r2SCAN+rVV10 run on C26H24CuF2N4O8 [P-1] finished: formation enthalpy = -0.36 eV per atom